First-principles data

HfO2 (Pca21), Ti on Hf's site next to interstitial H, charge -3, spin 1, about C1 symmetry, nucleus: Ti with 7 O at 2.18 to 2.41 Å, part of the defect and with the most spin | PBEsol on HSE06 geometries (remark: transition-metal guests' couplings missed their lab check; the electron may be partly the host's own; the orbital term is left out, and may be large) | ⁴⁷Ti anisotropic hyperfine coupling b (A∥ = a + 2b) -2.15 MHz
rutile TiO<sub>2</sub> (P4<sub>2</sub>/mnm), technetium-on-titanium substitution (Tc<sub>Ti</sub>), charge -1, spin 1, about D2h symmetry, nucleus: Ti with 6 O at 1.93 to 1.99 Å, 3.58 Å from the atom with the most spin, mean of 4 alike | PBEsol on HSE06 geometries (remark: hardly checked against measurements for such a metal; the orbital term is left out, and may be large) | ⁴⁷Ti anisotropic hyperfine coupling b (A∥ = a + 2b) -0.34 MHz
4H-SiC (P6<sub>3</sub>mc), titanium–oxygen defect pair (Ti<sub>Si</sub>–O<sub>i</sub>), 4H polytype, charge +1, spin 1/2, on the quasi-cubic site of Si, about Cs symmetry, nucleus: Ti with 1 O at 1.93 Å and 5 C at 1.97 to 2.83 Å, part of the defect, 2.35 Å from the atom with the most spin | HSE06 (remark: transition-metal guests' couplings missed their lab check; the orbital term is left out, and may be large) | ⁴⁷Ti anisotropic hyperfine coupling b (A∥ = a + 2b) 2.48 MHz
baddeleyite (ZrO<sub>2</sub>), carbon–titanium defect pair (C<sub>O</sub>–Ti<sub>Zr</sub>), charge -1, spin 1/2, on the O site with 4 Zr at a mean 2.21 Å, about C1 symmetry, nucleus: Ti with 6 O at 1.91 to 2.42 Å and 1 C at 1.99 Å, part of the defect, 1.99 Å from the atom with the most spin | DD-PBE0 on HSE06 geometries (remark: transition-metal guests' couplings missed their lab check; this charge is never the stable one; the orbital term is left out, and may be large) | ⁴⁷Ti anisotropic hyperfine coupling b (A∥ = a + 2b) -0.58 MHz